Simulation summary

| crystal | symmetry | case | theory | average distance d<sub>avg</sub> from Al to the 6 nearest atoms [Å] | average distance d<sub>avg</sub> from Ga to the 6 nearest atoms [Å] |
|---|---|---|---|---|---|
| Sc<sub>2</sub>AlGaN<sub>4</sub> | P2/m | SL with (m, n) = (2, 2) | GGA-PBEsol | 2.122 | 2.150 |